According to PET-OMat-S (machine-learned potential), intermetallic PtRu₂Ni (P6̄m2) has an elastic constant C44 of 80.88 GPa, a Poisson's ratio (Hill average) of 0.333, a longitudinal speed of sound in a polycrystal of 5.330 km/s, a transverse speed of sound in a polycrystal of 2.667 km/s and an elastic Debye temperature of 373.0 K.
At the GFN1-xTB (tight binding) level, Ga5AlP2As4 (R3) shows an elastic constant C44 of 25.71 GPa.
According to GFN1-xTB (tight binding), Ga4P2AsSb (R3m) has an elastic constant C44 of 23.89 GPa, a Poisson's ratio (Hill average) of 0.329, a Vickers hardness (empirical estimate) of 3.609 GPa, a longitudinal speed of sound in a polycrystal of 4.524 km/s, a transverse speed of sound in a polycrystal of 2.284 km/s and an elastic Debye temperature of 263.1 K.
According to MACE-MPA-0 (machine-learned potential), the lithium cadmium tin silicide Li₂CdSnSi₂ (R3m) has an elastic constant C44 of 20.14 GPa, a Poisson's ratio (Hill average) of 0.288, a longitudinal speed of sound in a polycrystal of 4.337 km/s, a transverse speed of sound in a polycrystal of 2.368 km/s and an elastic Debye temperature of 287.7 K.
At the MACE-MPA-0 (machine-learned potential) level, Na₂BiSbO₆ (R3) shows an elastic constant C44 of 57.59 GPa, a Poisson's ratio (Hill average) of 0.283, a longitudinal speed of sound in a polycrystal of 5.488 km/s, a transverse speed of sound in a polycrystal of 3.019 km/s and an elastic Debye temperature of 427.6 K.
According to Stillinger-Weber (force field), ordered ZnS₀.₅Se₀.₂₅Te₀.₂₅ (P3m1) has an elastic constant C44 of 30.60 GPa, a Poisson's ratio (Hill average) of 0.327, a longitudinal speed of sound in a polycrystal of 5.495 km/s, a transverse speed of sound in a polycrystal of 2.785 km/s and an elastic Debye temperature of 326.6 K.
At the MACE-MPA-0 (machine-learned potential) level, the lithium niobium osmium sulfide Li₂NbOsS₆ (R3̄) shows an elastic constant C44 of 25.92 GPa.
According to SevenNet-0 (machine-learned potential), CsTlPb2F6 (R3) has an elastic constant C44 of 13.07 GPa, a Poisson's ratio (Hill average) of 0.348, a longitudinal speed of sound in a polycrystal of 2.539 km/s, a transverse speed of sound in a polycrystal of 1.227 km/s and an elastic Debye temperature of 145.3 K.
According to MACE-MPA-0 (machine-learned potential), the tantalum lead sulfide Ta₃PbS₆ (P6₃/mcm) has an elastic constant C44 of 20.46 GPa, a Poisson's ratio (Hill average) of 0.289, a longitudinal speed of sound in a polycrystal of 4.042 km/s, a transverse speed of sound in a polycrystal of 2.200 km/s and an elastic Debye temperature of 258.8 K.
At the PET-OMAD-S+D3(BJ) (machine-learned potential) level, TlGaSeTe (R3m) shows an elastic constant C44 of 18.20 GPa.
At the WC level, Ga2AsSb (P3m1) (on the lattice of Al2AsSb) shows an elastic constant C44 of 26.71 GPa, a Poisson's ratio (Hill average) of 0.256, a longitudinal speed of sound in a polycrystal of 4.318 km/s, a transverse speed of sound in a polycrystal of 2.473 km/s and an elastic Debye temperature of 274.8 K.
At the PBE level, Sn (Pm-3m) shows an elastic constant C44 of 5.17 GPa.
At the GFN1-xTB (tight binding) level, Ga₃PAs₂ (P3m1) (lattice parameters set to In₃PAs₂ values) shows an elastic constant C44 of 22.47 GPa, a Poisson's ratio (Hill average) of 0.158, a longitudinal speed of sound in a polycrystal of 3.869 km/s, a transverse speed of sound in a polycrystal of 2.465 km/s and an elastic Debye temperature of 267.1 K.
At the LDA level, cubic perovskite KPbBr3 (Pm-3m) shows an elastic constant C44 of 2.84 GPa and a Poisson's ratio (Hill average) of 0.343.
At the PBEsol level, face-centered cubic Pd shows an elastic constant C44 of 77.78 GPa. Experiment gives it a C44 of 71.2 GPa (fcc, 0 K).
According to SevenNet-0 (machine-learned potential), Ti₄Ga₂CN (P3̄m1) has an elastic constant C44 of 59.71 GPa.
At the GFN1-xTB (tight binding) level, NiAs-type AlAs (P63/mmc) (remark: doubtful: it relaxed to a cell whose proportions differ from the given one's by over 8%) shows an elastic constant C44 of 37.70 GPa.
According to MACE-MPA-0 (machine-learned potential), intermetallic Co₂PtNi₉ (P4/mmm) has an elastic constant C44 of 134.1 GPa, a Poisson's ratio (Hill average) of 0.300, a longitudinal speed of sound in a polycrystal of 5.928 km/s, a transverse speed of sound in a polycrystal of 3.170 km/s and an elastic Debye temperature of 468.4 K.
At the PBEsol level, InAlBi2 (R3m) (on the lattice of InAlSb2) shows an elastic constant C44 of 15.72 GPa, a Poisson's ratio (Hill average) of 0.365, a longitudinal speed of sound in a polycrystal of 3.325 km/s, a transverse speed of sound in a polycrystal of 1.534 km/s and an elastic Debye temperature of 162.3 K.
At the SevenNet-l3i5 (machine-learned potential) level, ordered PbTe₀.₅S₀.₅ (P4/mmm) shows an elastic constant C44 of 10.91 GPa, a Poisson's ratio (Hill average) of 0.289, a longitudinal speed of sound in a polycrystal of 2.966 km/s, a transverse speed of sound in a polycrystal of 1.617 km/s and an elastic Debye temperature of 170.0 K.
At the MACE-MPA-0 (machine-learned potential) level, intermetallic TiWCo₆ (P4/mmm) shows an elastic constant C44 of 155.7 GPa.
According to MACE-MPA-0 (machine-learned potential), Co₅Pd₃SiGe₃ (P3m1) has an elastic constant C44 of 40.30 GPa, a Poisson's ratio (Hill average) of 0.425, a longitudinal speed of sound in a polycrystal of 4.622 km/s, a transverse speed of sound in a polycrystal of 1.672 km/s and an elastic Debye temperature of 239.7 K.
According to PET-MAD-S 1.6+D3(BJ) (machine-learned potential), the indium aluminum antimonide InAl₂Sb₃ (I4̄m2) has an elastic constant C44 of 32.12 GPa.
At the CHGNet 0.3.0 (machine-learned potential) level, wurtzite InP (P63mc) shows an elastic constant C44 of 13.16 GPa, a Poisson's ratio (Hill average) of 0.370, a Vickers hardness (empirical estimate) of 1.714 GPa, a longitudinal speed of sound in a polycrystal of 3.466 km/s, a transverse speed of sound in a polycrystal of 1.574 km/s and an elastic Debye temperature of 177.4 K. Measurements on InP (F-43m) find a Poisson's ratio of 0.36 and a longitudinal speed of sound of 4.99 km/s. Measurements on InP (cubic, F-43m) find a Knoop hardness of 535 kgf/mm², or 5.25 GPa (298 K). Measurements on InP (zincblende, F-43m) find a transverse speed of sound of 3.1 km/s (300 K) and a Debye temperature of 321 K (300 K).